First-principles data

* InAl3N2As2 (Cmm2): vdW-DF2 density of states within about 0.2 eV of the Fermi energy 0.229 states/eV per atom
* LaMn₂Sn₂ (I4/mmm): PBEsol density of states within about 0.2 eV of the Fermi energy 0.831 states/eV per atom, largest local magnetic moment (spin contribution) 3.237 Bohr magnetons
* Y₂FeAu (P4/mmm): r2SCAN (remark: doubtful) density of states within about 0.2 eV of the Fermi energy 0.888 states/eV per atom, mean Fermi speed 3.787 10⁵ m/s, largest local magnetic moment (spin contribution) 2.671 Bohr magnetons, orbital contribution to the magnetic moment of the most magnetic element 0.034 Bohr magnetons
* Co₆PtPd (P4/mmm), +2.4% [110] uniaxial strain: PBEsol+SOC density of states within about 0.2 eV of the Fermi energy 1.159 states/eV per atom, largest local magnetic moment (spin contribution) 1.780 Bohr magnetons, maximum absolute local orbital moment 0.085 Bohr magnetons
* NbAgSi2 (P4/nmm): LAK density of states within about 0.2 eV of the Fermi energy 0.232 states/eV per atom
* Ta3Pd (Cmcm): r2SCAN density of states within about 0.2 eV of the Fermi energy 0.797 states/eV per atom
* LaZr₂Pb (Cmcm): WC density of states within about 0.2 eV of the Fermi energy 1.112 states/eV per atom
* TaZnGa₂ (P4/mmm), constrained to the TaZnAl₂ lattice: r2SCAN density of states within about 0.2 eV of the Fermi energy 0.462 states/eV per atom
* Y₅Cu₄Ga (P4/mmm): optB88-vdW density of states within about 0.2 eV of the Fermi energy 0.629 states/eV per atom
* Cu₃Co (Immm): r2SCAN density of states within about 0.2 eV of the Fermi energy 0.441 states/eV per atom, mean Fermi speed 5.067 10⁵ m/s, spin polarization near the Fermi level -35.28 %, largest local magnetic moment (spin contribution) 1.943 Bohr magnetons
* HfZrTaSe₆ (R3): optB88-vdW density of states within about 0.2 eV of the Fermi energy 0.434 states/eV per atom
* AgCuBi (I4/mmm): PBEsol+D3(BJ) density of states within about 0.2 eV of the Fermi energy 0.394 states/eV per atom